Computed values

Compound; Space group; Method; Result
(110)-oriented trirutile Al₂TeO₆ surface; -; r2SCAN; surface energy per unit area 1.58 J m-2
rhombohedral Ba1 Hg1 O2; No. 166; r2SCAN; ΔEf -1.78 eV/atom